Computed values

[harmonic transition-state theory on rev-vdW-DF2] elementary step CH₂N* → CH₂* + N* at the Al/Ni-terminated (110) surface of NiAl (remark: this method missed its lab check on barriers): 200 °C forward rate constant, log10(k/s⁻¹) = -5.4, 300 °C forward rate constant, log10(k/s⁻¹) = -2.1, 400 °C forward rate constant, log10(k/s⁻¹) = 0.2, log10 of the reverse rate constant in s⁻¹ at 300 °C, per site at unit coverages = 2.4
[harmonic transition-state theory on r2SCAN+rVV10//rev-vdW-DF2] CH₃CH₂CH₃* decomposition to CH₃CHCH₃* + H* on the Si termination of C49-TiSi₂(021) in the a < c < b cell setting (remark: the same calculation in rev-vdW-DF2 missed its lab check on barriers): 200 °C forward rate constant, log10(k/s⁻¹) = -1.3, 300 °C forward rate constant, log10(k/s⁻¹) = 1.0, 400 °C forward rate constant, log10(k/s⁻¹) = 2.7, log10 of the reverse rate constant in s⁻¹ at 300 °C, per site at unit coverages = -2.7, base-10 logarithm of the reactive sticking coefficient at 300 °C = -11.7
[harmonic transition-state theory on RPBE//rev-vdW-DF2] dissociation of adsorbed CCN into adsorbed C2 and an adsorbed N atom on Si-terminated PtSi(011) (axes b < a < c) (remark: the surface itself rearranges): 200 °C forward rate constant, log10(k/s⁻¹) = -23.2, 300 °C forward rate constant, log10(k/s⁻¹) = -16.8, 400 °C forward rate constant, log10(k/s⁻¹) = -12.4, log10 of the reverse rate constant in s⁻¹ at 300 °C, per site at unit coverages = -0.3
[harmonic transition-state theory on optB88-vdW//rev-vdW-DF2] the reaction Al(CH3)Cl* → Al(CH3)* + Cl* on Al-terminated Al3Ti(110) (remark: the same calculation in rev-vdW-DF2 missed its lab check on barriers): 200 °C forward rate constant, log10(k/s⁻¹) = 10.3, 300 °C forward rate constant, log10(k/s⁻¹) = 10.8, 400 °C forward rate constant, log10(k/s⁻¹) = 11.1, log10 of the reverse rate constant in s⁻¹ at 300 °C, per site at unit coverages = 12.5
[harmonic transition-state theory on optB88-vdW//rev-vdW-DF2] TaBr₂* → TaBr* + Br* on the Si-terminated TaSi₂(101̄2) surface (remark: the same calculation in rev-vdW-DF2 missed its lab check on barriers): 200 °C forward rate constant, log10(k/s⁻¹) = 10.0, 300 °C forward rate constant, log10(k/s⁻¹) = 10.4, 400 °C forward rate constant, log10(k/s⁻¹) = 10.7, log10 of the reverse rate constant in s⁻¹ at 300 °C, per site at unit coverages = 10.0
[harmonic transition-state theory on RPBE//rev-vdW-DF2] Ir(211): cyclo[CH(O)CH₂CH₂CHCHCH₂CH₂CH]* → cyclo[CCH₂CH₂CHCH(O)CH₂CH₂CH]* + H*: 200 °C forward rate constant, log10(k/s⁻¹) = 12.7, 300 °C forward rate constant, log10(k/s⁻¹) = 12.8, 400 °C forward rate constant, log10(k/s⁻¹) = 12.8, log10 of the reverse rate constant in s⁻¹ at 300 °C, per site at unit coverages = 6.2
[harmonic transition-state theory on r2SCAN+rVV10//rev-vdW-DF2] *TaNBr₂ + *H → *TaNBr + *HBr step over N-terminated ε-phase TaN(101̄1) (remark: the same calculation in rev-vdW-DF2 missed its lab check on barriers; only an estimate, as no saddle converged): base-10 logarithm of the per-site forward rate constant in s⁻¹ at 200 °C and unit coverages = -16.0, base-10 logarithm of the per-site forward rate constant in s⁻¹ at 300 °C and unit coverages = -10.7, base-10 logarithm of the per-site forward rate constant in s⁻¹ at 400 °C and unit coverages = -7.0
[harmonic transition-state theory on rev-vdW-DF2] reaction MoH2Cp2* → MoH2(cyclo[CCHCHCHCH])(Cp)* + H* on Mo(110) precovered with 11.4 O per nm², slab cell with a surface area of 1.75 nm² (remark: this method missed its lab check on clean surfaces' barriers; the layer has a lower arrangement that the search missed; the barrier may be far too high, as the path may not begin at the reactant's lowest pose; the layer rearranges into a higher form than its reference, and a lower one may exist; may be too fast, as any rise to the separated fragments isn't counted): 200 °C forward rate constant, log10(k/s⁻¹) = 0.7, 300 °C forward rate constant, log10(k/s⁻¹) = 3.2, 400 °C forward rate constant, log10(k/s⁻¹) = 4.9, log10 of the reactive sticking coefficient at 300 °C, neglecting site blocking by the layer = 0.0